DFT results

zinc-blende GaAs (space group F-43m), O on As's site next to Te on As's site, charge +1, spin 1/2, about C1 symmetry, nucleus: As with 4 Ga at 2.42 to 2.46 Å, 2.46 Å from the atom with the most spin by HSE06 hybrid DFT (remark: this charge is never the stable one; the isotropic part lacks core polarization; in a test radical the isotropic part was over 25% off the all-electron value) => ⁷⁵As isotropic hfcc 79.0 MHz, axial component T of the As-75 hyperfine tensor (A∥ = a$_{iso}$ + 2T) 16.0 MHz